First-principles data

| Crystal | Space group | System | Functional | Result | expt. |
|---|---|---|---|---|---|
| monoclinic Cs2PaF7 | C2/c, monoclinic | (001) surface plane, 7.0 Å film | PBEsol | specific surface energy 0.14 J m⁻² | - |
| monoclinic Y2PdGa | P21/m, monoclinic | point defect Va_Pd^{0}, 32-atom cell | PBEsol | electronic density of states near the Fermi level (within about 0.4 eV) 0.724 states/eV per atom | - |
| brookite (TiO2) | - | (010) surface plane, 13.8 Å film | BLYP | computed smallest valence-to-conduction band gap at the same k-point 2.297 eV | bulk TiO2 (brookite, Pbca): band gap 3.0 eV |
| orthorhombic Ca2MgAsBi | Cmc21, orthorhombic | - | PBEsol | electron effective mass m* 0.29 m₀ | - |